{"compound": "amorphous InGaZnO_x (In/Ga/Zn molar ratio 1/3/6)", "system": "H atom (neighbours Ga at 1.60 Å (which has 3 O), Zn at 1.78 Å (3 O); nearest O at 2.52 and 2.63 Å) at an O vacancy holding two H (charge +2; as one H on metal and a hydroxyl; the missing O was bonded to 1 Ga and 3 Zn; nearest metals Ga at 1.7 Å, Zn at 2.0 Å, Zn at 2.1 Å, Zn at 2.4 Å and Ga at 3.3 Å)", "method": "LAK on r2SCAN geometries", "remark": "such values missed their lab check, which had only other elements; a learned potential made the glass; includes a lasting rearrangement of the glass", "²H quadrupolar coupling constant (C_Q) [MHz]": 0.082, "electric-field-gradient (EFG) asymmetry η": 0.26}
{"compound": "Si-I", "system": "Al_{Si}-N_{Si}, charge -1, spin 1/2, about Cs symmetry, nucleus: Si with 4 Si at 2.35 to 2.36 Å, 3.75 Å from the atom with the most spin, mean of 2 alike", "method": "HSE06", "remark": "the isotropic part lacks core polarization", "²⁹Si HFC Axx (principal value of smallest magnitude) [MHz]": -31.4, "²⁹Si hyperfine parameter A2 (principal values ordered by magnitude) [MHz]": -32.9, "largest-magnitude principal component of A(²⁹Si) [MHz]": -43.9}
{"compound": "gaseous Mo(EtCp)⁻", "system": "septet, anion of: (ethylcyclopentadienyl)molybdenum", "method": "PBE0-D3(BJ)//ωB97X-D3(BJ)", "remark": "the singlet is spin-contaminated, so the true gap may differ much", "electronic energy of the singlet relative to the septet [eV]": 0.72}
{"compound": "monoclinic ZrO2", "system": "point defect Os_{Zr}, spin magnetic moments of 1 and 2 μB in charge states +3 and +2, respectively", "method": "HISS", "remark": "the host itself traps this carrier about as well; this method missed its lab check", "(2+/3+) defect level above the top of the valence band [eV]": 0.82, "(2+/3+) defect level below the bottom of the conduction band [eV]": 5.32}
{"compound": "PtCl2 adsorbed on Si-terminated PtSi(011) (axes b < a < c)", "method": "rev-vdW-DF2", "remark": "this method missed its lab check", "adsorption energy E_ads (negative = bound) [eV]": -4.40, "energy of formation from Pt(s), HCl(g) and H2(g) [eV]": -1.61}
{"compound": "polar orthorhombic (Pca21) Hf0.5Zr0.5O2 with Dy on 18.8% of the cation sites and compensating vacancies on 4.69% of the O sites", "system": "stress-free, one quasi-random Hf13Zr13Dy6O61 cell, single domain, axis 1 the long one and 3 along the polarization as counted from fluorite", "method": "LDA", "remark": "not checked against measurements; the polar phase is strongly distorted; a more distorted form of the stress-free polar phase is lower; uncertain, as one strain is very soft", "d31 piezoelectric coefficient [pm/V]": 11.7, "d32 piezoelectric coefficient [pm/V]": -1.7, "d15 piezoelectric coefficient [pm/V]": 8.8, "d24 piezoelectric coefficient [pm/V]": 13.7}
{"compound": "gas-phase dissociative electron attachment e⁻ + InMe2(nBu) → InMe2⁻ + nBu", "method": "B2GP-PLYP-D3(BJ)//ωB97X-D3(BJ)", "remark": "not checked against measurements", "reaction threshold energy from thermochemistry at 0 K [eV]": 1.29}
{"compound": "zincblende GaAs", "system": "point defect Gd_{Ga}, neutral charge state, defect density 1×10²⁰ cm⁻³", "method": "HSE06 (partly with r2SCAN force constants) + T-matrix and Boltzmann transport", "remark": "the same calculation in r2SCAN missed its lab check; from a small supercell, whose images affect the defect strongly", "200 K lattice thermal conductivity [W m⁻¹ K⁻¹]": 27.7, "400 K lattice thermal conductivity [W m⁻¹ K⁻¹]": 16.6, "600 K lattice thermal conductivity [W m⁻¹ K⁻¹]": 11.9}
{"compound": "amorphous InGaZnO4", "system": "In atom (neighbours O at 2.09, 2.09, 2.15, 2.17 and 2.23 Å; nearest metal Ga at 3.20 Å; 2.42 Å from the defect) at interstitial H (charge +1; as a hydroxyl; nearest metals In at 2.4 Å, In at 2.6 Å, Ga at 2.9 Å, In at 3.0 Å and Ga at 3.1 Å)", "method": "HSE06 ΔSCF on r2SCAN geometries", "remark": "not checked against measurements; a learned potential made the glass; without the cell's charged background, about 0.2 eV higher per unit of positive charge", "In 3d core-level binding energy shift relative to the In average in the defect-free film [eV]": 0.48}
{"compound": "amorphous InGaZnO_x (In/Ga/Zn molar ratio 4/2/3)", "system": "O atom (bonded to 2 In, 1 Ga and 1 Zn at 1.93 to 2.18 Å), pristine, quenched model 1", "method": "HSE06 on r2SCAN geometries", "remark": "such values missed their lab check; a learned potential made the glass", "¹⁷O QCC (C_Q) [MHz]": 2.82}
{"compound": "alpha-quartz SiO2", "space_group": "P3221", "system": "C on Si's site next to interstitial Cu, charge +1, atom: C with 4 O at 1.36 to 1.45 Å, part of the defect", "method": "HSE06 ΔSCF on r2SCAN geometries", "remark": "such values missed their lab check", "C 1s core-level binding energy shift relative to substitutional C on the Si site in charge state 0 [eV]": 1.08}
{"compound": "Si-N bond scission by aqueous HF in SiF3-N(SiH3)2 (a model cluster for Si3N4)", "system": "3 additional explicit H₂O, etchant at 1 mol L⁻¹, associative reaction path", "method": "LC-ωPBE-D3(BJ)/SMD//B3LYP-D4", "remark": "this method missed its lab check; ωB97M-V's Si-N barriers are far below those from measured etch rates", "ΔG‡(25 °C, largest rise from reactants or any earlier minimum) [kJ/mol]": 35.6, "per-bond log10 TST rate (rate in s⁻¹) for 1 M etchant at T = 25 °C": 6.6}
{"compound": "bare Ru(0001) surface", "system": "Cl atom (in Cl2MoO; bonded to Mo, and to Ru of the surface) of the adsorbed product of the step MoO2Cl2 → MoOCl2* + O*, coverage 0.99 × 10¹⁴ cm⁻²", "method": "RPBE ΔSCF on r2SCAN+rVV10 geometries", "remark": "not checked against measurements; the product may have lower forms", "Cl 2p3/2 binding energy shift relative to Cl bonded to Mo in gas-phase MoO2Cl2 (work function of the adsorbate-free surface added) [eV]": -2.67}
{"compound": "α-AlF3(01-12), six-coordinated site", "system": "ligand transfer F* + BCl3 → Cl* + BFCl2, which hands Cl to a top Al atom (originally bonded to 6 F; already with 2 Cl in place of as many F), 1.92 nm² surface cell", "method": "transition-state theory on r2SCAN+rVV10", "remark": "this method missed its lab check on barriers; a higher saddle may lie on the way; the barrier may be largely the molecule's release from another site; the products lie above the transition state", "log10 of the rate per vacant site in s⁻¹ for barrier crossing from the gas phase, 1 Torr and 250 °C": -16.0, "log10 of the rate per vacant site in s⁻¹ for barrier crossing from the gas phase, 1 Torr and 350 °C": -13.1, "log10 of the kinetic constant in s⁻¹ for the adsorbed molecule passing over the barrier at 150 °C": -20.2, "log10 of the kinetic constant in s⁻¹ for the adsorbed molecule passing over the barrier at 250 °C": -13.8, "log10 of the kinetic constant in s⁻¹ for the adsorbed molecule passing over the barrier at 350 °C": -9.4}
{"compound": "the reaction Al(CH3)3* → Al(CH3)2* + CH3* on Al/Ni-terminated NiAl(110) precovered with 8.5 CO per nm²", "system": "0.94 nm² cell", "method": "harmonic transition-state theory on rev-vdW-DF2", "remark": "this method missed its lab check on clean surfaces' barriers; it may split as it lands; the barrier may be far too high, as the top wasn't joined to the reactant; no saddle, as the path falls straight to the products", "log10 of the forward rate constant in s⁻¹ at 200 °C": 6.7, "log10 of the forward rate constant in s⁻¹ at 300 °C": 7.3, "log10 of the forward rate constant in s⁻¹ at 400 °C": 7.7}
{"compound": "GaMe3 adsorbed on bare rutile SnO2(110)", "system": "coverage 0.78 per nm², reacted: split into GaC2H6 (on O) and CH3 (on O), 1 Ga-C bond opened", "method": "rev-vdW-DF2//r2SCAN+rVV10", "remark": "not checked against measurements; electrons probably enter the slab's conduction band, so it's sensitive to the cell and method; depends on the slab's thickness; other products may be lower", "E_ads for reactive adsorption from the gas phase (negative if exothermic) [eV]": -3.42}
{"compound": "GeCl4 on Si0.5Ge0.5(100)-(2×1):H, one H on every dimer atom", "system": "coverage 0.82 per nm², reacted: split into GeCl3 (on Ge) and Cl (on Si), 1 Ge-Cl bond opened", "method": "HSE06-D3//r2SCAN+rVV10", "remark": "not checked against measurements; one random arrangement of the alloy; other products may be lower", "E_ads for reactive adsorption from the gas phase (negative if exothermic) [eV]": -1.18}
{"compound": "bare Ir(111) surface", "system": "Cl atom (in Cl2Si; bonded to Si) of reacted SiH2Cl2 (split into Cl2Si (on Ir) and 2 × H (on Ir)), coverage 0.98 × 10¹⁴ cm⁻²", "method": "r2SCAN ΔSCF on r2SCAN+rVV10 geometries", "remark": "not checked against measurements; other products may be lower", "Cl 2p3/2 binding energy shift relative to Cl bonded to Si in gas-phase SiH2Cl2 (work function of the adsorbate-free surface added) [eV]": -1.82, "initial-state contribution to the Cl 2p3/2 core-level shift relative to Cl bonded to Si in gas-phase SiH2Cl2, with the work function of the adsorbate-free surface added [eV]": 0.60, "electronic relaxation part of the work-function-corrected chlorine 2p3/2 XPS shift vs. Cl attached to Si in SiH2Cl2 vapour (Φ of the adsorbate-free surface added) [eV]": -2.42}
{"compound": "gaseous CrF3⁻", "system": "quintet, anion of: chromium trifluoride", "method": "ωB97X-D3(BJ)", "harm. freq. (mode 1/6, ascending) [cm^-1]": 66, "harm. freq. (mode 2/6, ascending) [cm^-1]": 148, "harm. freq. (mode 3/6, ascending) [cm^-1]": 165, "harm. freq. (mode 4/6, ascending) [cm^-1]": 485, "harm. freq. (mode 5/6, ascending) [cm^-1]": 541, "harm. freq. (mode 6/6, ascending) [cm^-1]": 556}
{"compound": "4H-SiC", "system": "point defect Co_{i}, 4H polytype, charge +1, spin 1, about C3v symmetry, nucleus: Co with 6 C at 2.12 to 2.29 Å and 6 Si at 2.12 to 2.53 Å, part of the defect and with the most spin", "method": "HSE06", "remark": "transition-metal guests' couplings missed their lab check; the orbital term is left out, and may be large", "⁵⁹Co isotropic hyperfine parameter a [MHz]": -147, "⁵⁹Co anisotropic HFCC T (A∥ = a_iso + 2T) [MHz]": -3.12}
{"compound": "In-Ga-O in the amorphous phase (In:Ga at. ratio 2:1)", "system": "Ga atom (bonded to 4 O at 1.84 to 1.92 Å), pristine, quenched model 2", "method": "HSE06 on r2SCAN geometries", "remark": "such values missed their lab check; a learned potential made the glass", "C_Q(⁷¹Ga) [MHz]": 14.1}
{"compound": "polar orthorhombic Hf0.5Zr0.5O2 (space group 29) with cation-site Co at 6.25% and compensating O vacancies on 3.12% of the O sublattice", "system": "stress-free, Hf15Zr15Co2O62 SQS supercell, one configuration", "method": "r2SCAN+rVV10", "V/N_cation [Å3]": 33.43, "mean polar displacement of the anions from their fluorite sites [Å]": 0.245, "M_tot per cell (spin only, FM start) [μB]": 6}
{"compound": "interstitially segregated B at the Σ3 (111)[1-10] STGB in bcc Mo", "system": "coverage of 1 B per 0.17 nm² of grain boundary, strained in tension perpendicular to the boundary at 0 K without Poisson contraction, 30-site bicrystal supercell with a smallest lateral dimension of 4.5 Å and boundaries separated by 14 Å", "method": "PBEsol", "remark": "not checked against measurements", "change in ideal tensile strength relative to the clean grain boundary [%]": -11.1}
{"compound": "amorphous InGaZnO_x (In/Ga/Zn molar ratio 1/2/1)", "system": "nearest metal to an H on metal at an O vacancy holding one H (charge +1)", "method": "r2SCAN ΔSCF", "remark": "not checked against measurements; a learned potential made the glass; some sites include a lasting rearrangement of the glass", "dispersion (1 s.d.) of gallium 2p core-level shifts among the 8 such sites occupied by gallium [eV]": 0.16}